DFT results

## Fr2Sc4O7 in P21/c
r2SCAN+rVV10 results
volume: 16 Å³/atom

## Sc₂CoAsI₂ in P3m1
r2SCAN+rVV10 results
formation energy: -1.1 eV/atom

## CaY14HfON15 in P4/mmm
r2SCAN+rVV10 results
bulk modulus: 173 GPa

## HfTiSe3S in Pm, (10-2) surface
r2SCAN results
surface energy: 0.3 J/m2

## LuHfTaN4 in Pnma, (001) surface
r2SCAN results
surface energy: 1.3 J/m2

## Ti4Au5C3 in P-3m1
r2SCAN results
volume: 14 Å³/atom

## MgHfB4 in P6/mmm
r2SCAN results
formation energy: -0.6 eV/atom

## TaOCl2 in C2/m
r2SCAN+rVV10 results
computed band gap: 1.1 eV

## MnMg₂N₂(010) in Immm
r2SCAN+rVV10 results
surface energy: 1.3 J/m2

## MnP₄O₁₁(001) in Cmme
r2SCAN+U+rVV10 results
surface energy: 0.1 J/m2

## rock-salt zirconium(IV) carbide in Fm3̄m
r2SCAN results
bulk modulus: 231 GPa
measured: bulk modulus 214.2 GPa (NaCl type (B1), 298 K, sample density 6.118 g/cm3)

## Ni3Si in Pm-3m
r2SCAN results
net magnetic moment: 0.0 μB/atom

## calcite-type scandium orthoborate in R3̄c
PBEsol results
computed band gap: 4.3 eV

## Ga₅CoTm(100) in P4/mmm, non-spin-polarized
r2SCAN results
surface energy: 1.3 J/m2

## AgAuSe in C2/m
r2SCAN results
density: 9.52 g/cm³
energy above competing phases: 8 meV/atom
cohesive energy: 3.06 eV/atom

## HgZnBeTe3 in C2221, (011) surface
r2SCAN+rVV10 results
surface energy: 0.4 J/m2

## Ru2Ir3B3 in P-6m2
r2SCAN results
volume: 11 Å³/atom

## Li3ZrNbTe2O12 in P1
r2SCANh results
computed band gap: 3.7 eV

## Zn₂Ag₂Zr₃ in I4/mmm
r2SCAN results
volume: 19 Å³/atom

## V9W5Se24 in Pmm2
r2SCAN results
formation energy: -0.8 eV/atom

## MoB4 in R-3m, (10-11) surface
r2SCAN+rVV10 results
surface energy: 2.7 J/m2

## CO₂TeF₆ in P2/m
r2SCAN+rVV10 results
shear modulus: 6.8 GPa
Young's modulus: 17.2 GPa

## MgYO(510) in Cmce
r2SCAN results
surface energy: 1.0 J/m2

## potassium dihydrogen orthovanadate (KVO₂(OH)₂) in P2₁2₁2₁
r2SCAN results
formation energy: -2.0 eV/atom

## Mg2SnGeP4 in Pc
r2SCAN+rVV10 results
density: 3.23 g/cm³
energy above competing phases: 10 meV/atom
cohesive energy: 3.56 eV/atom

## Mg₆SiO₈ in Fm3̄m
r2SCAN results
formation energy: -3.0 eV/atom

## Ir₃Os₇La₁₀Si₁₀ in P2₁
r2SCAN results
net magnetic moment: 0.0 μB/atom

## IrZr₃ in I4̄2m
r2SCAN results
largest atomic moment: 0.14 μB
magnetisation: 0.03 T
size of the spin polarisation at Fermi level: 8 %
lead of parallel spins over the best other order: 5 meV per magnetic atom

## InHgMgCuS₄ in I4̄
HSE06 results
computed band gap: 1.6 eV

## Pt4Br7F9 in Pm
rev-vdW-DF2 results
volume: 18 Å³/atom

## ZnSc4Hf(AsO4)6 in Cm, (113) surface
r2SCAN results
remark: may be polar
surface energy: 1.1 J/m2

## Ta₂Sc₅N₈(110) in Immm
r2SCAN results
surface energy: 1.3 J/m2